{"formula": "TiTaMnIr", "sg": "F-43m", "case": "(110) surface, d_slab = 8.7 Å", "xc": "PBEsol", "remark": "doubtful", "net magnetic moment [μB/atom]": 0.0}
{"formula": "Gd2AgZn", "sg": "P4/mmm", "case": "(110) surface, d_slab = 5.1 Å", "xc": "PBEsol", "net magnetic moment [μB/atom]": 3.7}
{"formula": "Cs4RhO4", "sg": "C2/m", "case": "(010) surface, d_slab = 9.9 Å", "xc": "AM05", "net magnetic moment [μB/atom]": 0.3}
{"formula": "Ni5O8", "sg": "C2/m", "xc": "r²SCAN+rVV10", "remark": "not the ground state", "net magnetic moment [μB/atom]": 0.3}
{"formula": "Co2PtNi", "sg": "I4/mmm", "xc": "r²SCAN+rVV10", "net magnetic moment [μB/atom]": 1.3}
{"formula": "FeCo5Ni12", "sg": "Cmmm", "xc": "HSE12", "net magnetic moment [μB/atom]": 1.3}
{"formula": "ScTiGe4", "case": "(010) surface slab, approximately 9 Å thick, indexed in the ordered unit cell, with Y on the outermost Sc sites", "xc": "PBEsol", "net magnetic moment [μB/atom]": 0.0}
{"formula": "YMn2GeSi", "case": "(100) film, about 8 Å thick, with Fe for the outermost Mn", "xc": "HSE06", "net magnetic moment [μB/atom]": 1.1}
{"formula": "Cu4Ni2SiGeO10", "sg": "Cm", "xc": "r2SCAN", "remark": "doubtful", "net magnetic moment [μB/atom]": 0.4}
{"formula": "Co4Pt4Ni", "sg": "I4/mmm", "xc": "LDA", "net magnetic moment [μB/atom]": 0.9}
{"formula": "DyOF", "sg": "R-3m", "xc": "PBEsol", "net magnetic moment [μB/atom]": 1.7}
{"formula": "LaPrRh6B4", "sg": "P6/mmm", "xc": "PBEsol", "net magnetic moment [μB/atom]": 0.2}